DFT results

[r2SCAN] Ru (P63/mmc), cleavage through a sheet of Y on Ru sites in the (0001) plane, 3.95 Y per nm² or 1 per 4 primitive cells of the plane, neutral cell, cut between atomic planes 2.13 Å apart (remark: this method missed its lab check): change in the relaxed work of separation per Y atom (its segregation energy from the crystal to the new surface, negative if it embrittles) = -2.77 eV, relative change in the relaxed work of separation (from the pure crystal's) = -30.5 %